Calculated properties

substrate-free film of 2 cation layers cut parallel to (001) from crystalline GeO<sub>2</sub> of the α-PbO<sub>2</sub> structure type (Pbcn), Miller indices referred to a 4.3 × 5.3 × 4.8 Å cell, clean surface by one-shot HSE06 on r²SCAN+rVV10 orbitals and geometries (remark: not checked against measurements) => total energy of the uncleaved crystal relative to that of bulk rutile (space group P42/mnm) 115 meV per cation